First-principles data

WC gives cubic LuTl3 [Pm-3m] (remark: doubtful) an electronic density of states near the Fermi level (within about 0.2 eV) of 0.432 states/eV per atom.